First-principles data

At the DFT-LDA level, a silver substitutional on gold (Ag_Au) in aurostibite (AuSb2) (substitution level 1/8) shows a density of states within about 0.4 eV of the Fermi level of 0.400 states/eV per atom.
At the PBEsol0 level, In2AlGaTe4 (P3m1) shows a calculated widest gap near the Fermi level of 1.829 eV and a calculated gap between filled and empty levels of 1.829 eV.
According to PBE+D3(BJ), a neutral Ti vacancy in TiSn2S6 (P-3m1) (36-atom cell) (remark: doubtful: the moment doesn't fit the electron count, so bands are partly filled on this k-mesh) has a calculated widest gap near the Fermi level of 0.463 eV and a calculated gap between filled and empty levels of 0.000 eV.
According to HSE06@PBE, Al3InO6 (Cm) has a calculated band gap of 4.79 eV.
According to SevenNet-0 (machine-learned potential), a neutral yttrium-on-scandium antisite defect (Y_Sc) (site 3 of 3) in YSc3O6 (R3) (40-atom cell, μi = μi(pure element)) has a defect formation energy of 0.48 eV.
According to rVV10, a two-dimensional (2D) nanosheet of GeSb2Se2Te2 (R3m) (1 layer thick) has a mean electron mass of 0.10 electron masses.
According to AM05, an oxygen substitutional on nitrogen (O_N) (next to 3 Al and 1 Ga) in ordered Ga0.5Al0.5N (P3m1) (substitution level 1/18) (remark: doubtful: it includes the strain energy of another functional's geometry) has a substitution energy of -0.08 eV.
According to rev-vdW-DF2, a nitrogen substitutional on selenium (N_Se) (next to 3 W) in TaWSe2Te2 (P3m1) (25% N doping, +2% biaxial strain in the (0001) plane) has a lattice constant a of 3.557 Å, a lattice constant c of 12.61 Å, a mean distance from the doped site to its 3 nearest neighbours of 2.145 Å and a change in volume per atom of -6.099 %.